compound & case & method & remark & formation energy at the most stable site (charge -1, as a hydroxyl beside two trapped electrons) [eV] \\
\hline
interstitial H in amorphous In-Si-O with an In/Si atomic ratio of 5/1 & N = 155 atoms, sample 1, E$_F$ − E$_{CBM}$ = 0, with respect to ½H$_2$ & HSE06 (relaxed in HSE06) & a learned potential made the glass; not checked against measurements; includes a lasting rearrangement of the glass & 0.09 \\